Simulation summary

Crystal	Symmetry	Functional	Remark	Enthalpy of mixing ΔH_mix from the C2/m end members Ta2Au and Ta2Ag [meV atom⁻¹]
triclinic Ta8AgAu3	P1	HSE12s	doubtful: it includes the strain energy of another functional's geometry	-0.619